Computed values

Crystal & Symmetry & Method & Lowest zone-center optical phonon frequency (negative if imaginary) [cm^-1] \\
\hline
monoclinic In$_{2}$GaAlP$_{4}$ & Cm & DFT (r2SCAN) & 65.73 \\